Simulation summary

| formula | theory | separation work [J m⁻²] | closest atomic contact across the interface [Å] | contact potential difference (CPD) [eV] |
|---|---|---|---|---|
| tetragonal MnPd(001)/fcc Cu(100) | r²SCAN+rVV10 | 3.07 | 2.40 | 0.0254 |